First-principles data

When Ca3N2 (α, anti-bixbyite, Ia-3) is measured, the band gap is 1.55 eV. At the HSE level, calcium nitride (Ca3N2) (C2/m) shows a calculated minimum direct band gap of 2.483 eV.

At the HISS level, the (11-20) surface of nickel trifluoride (NiF3) (R-3) (film thickness 9.6 Å) shows an EA of 8.69 eV.

According to HSE06+D3(BJ), Lu incorporated on the Ta sublattice (site 2 of 2) in 4H(b)-tantalum diselenide (site fraction 1/12) has a substitution energy E_sub of -0.56 eV.

According to PET-MAD-S 1.6 (machine-learned potential), AsNa4PRb2 (Pmm2) has an incompressibility of 17 GPa.

According to r²SCAN, the La2RuZn4 (100) surface (P4/nmm) (film thickness 7.1 Å) has a mean nearest-neighbor separation of 2.619 Å, a film thickness (nucleus to nucleus) of 6.069 Å and a minimum distance between any two atoms of 2.468 Å.

At the PET-MAD-S 1.6 (machine-learned potential) level, Mo3SSe4Te (Cm) (remark: doubtful: it includes the strain energy of another functional's geometry) shows a formation energy referenced to the Cm phases of Mo3S2Se4 and Mo3Te2Se4 of -0.935 meV per atom.

According to PET-OMat-S (machine-learned potential), neutral Ta on the Mo site in C4MoTaZr2 (P1) (32-atom cell, μi = μi(pure element)) has a defect formation enthalpy ΔHf of -1.55 eV.

According to optB88-vdW, C2OTi4 (C2/m) has an electronic density of states near the Fermi level (within about 0.2 eV) of 0.407 states/eV per atom.

According to r2SCAN+D3(BJ)-ATM, a neutral N vacancy (site 1 of 3) in Zr5TiN6 (P-3m1) (36-atom cell) has an electronic density of states near the Fermi level (within about 0.4 eV) of 0.352 states/eV per atom.

At the GGA-PBEsol level, Mn incorporated on the W sublattice (site 1 of 2) in Mo2P7Ta3W2 (P3m1) (site fraction 1/6) shows an electronic density of states near the Fermi level (within about 0.4 eV) of 0.374 states/eV per atom.

According to r2SCAN+SOC, the (10-10) surface of Ti2TaRu6Al3 (P-3m1) (7.4 Å film) has an electronic density of states near the Fermi level (within about 0.2 eV) of 0.682 states/eV per atom.

According to WC, Ag3Cu7 (Pmmm) has an electronic density of states near the Fermi level (within about 0.2 eV) of 0.289 states/eV per atom.

In experiments on undoped LaAlO3 (perovskite, R-3c), the band gap is 5.6 eV. According to CAM-B3LYP, Ta incorporated on the Al sublattice in rhombohedral perovskite LAO (site fraction 1/8) has a calculated largest Eg near the Fermi energy of 4.567 eV, a calculated E_gap (HOMO-LUMO) of 3.828 eV and a net magnetic moment of the simulation cell (spin only) of 2 μB.

According to HSE, the Ag2BInS4 (100) surface (I-4) (film thickness 5.5 Å) has a mean nearest-neighbor separation of 2.121 Å, a film thickness (nucleus to nucleus) of 4.372 Å and a minimum distance between any two atoms of 1.905 Å.

At the GGA-PBEsol level, the Ag2Cu7 (11-20) surface (R-3) (film thickness 6.8 Å) shows an electronic density of states near the Fermi level (within about 0.2 eV) of 0.361 states/eV per atom.

According to AM05, SrCaCo4GaB3 (C2) (remark: doubtful: it includes the strain energy of another functional's geometry) has a formation energy referenced to the F222 phases of SrCaCo4Ga4 and SrCaCo4B4 of 64.54 meV per atom.

At the r²SCAN level, a neutral Sb vacancy in LiAcSbH (P3m1) (32-atom cell) shows a net magnetic moment of the simulation cell (spin only) of 1 μB and a largest local spin magnetic moment μ_spin of 0.024 μB.

According to r²SCAN, In substituting for Sn in NiAs-type SnCu (P63/mmc) (6.25% In) has an electronic density of states near the Fermi level (within about 0.4 eV) of 0.278 states/eV per atom.

According to r2SCAN+SOC, a neutral In-on-La antisite (14-fold site) in La9In3C2 (P-3m1) (28-atom cell) has an electronic density of states near the Fermi level (within about 0.4 eV) of 0.723 states/eV per atom.

According to r²SCAN, SeSnTe (C2/m) (remark: doubtful: it includes the strain energy of another functional's geometry) has a formation enthalpy of -0.22 eV per atom.

At the PET-OMat-S (machine-learned potential) level, In incorporated on the Ga sublattice in GaIr3Sc2 (P-3m1) (site fraction 1/6) shows a substitution energy E_sub of 0.63 eV.

According to HSE, O4RuY (P21/c) has an electronic density of states near the Fermi level (within about 0.4 eV) of 0.231 states/eV per atom.

When Ca2Sn (Pnma) is measured, the band gap is 0.9 eV (298 K). At the r2SCAN0 level, cubic dicalcium stannide shows a calculated largest Eg near the Fermi energy of 1.828 eV and a calculated E_gap (HOMO-LUMO) of 1.828 eV.

At the r2SCANh level, stannite copper cadmium tin sulfide shows a calculated E_gap (HOMO-LUMO) of 0.908 eV.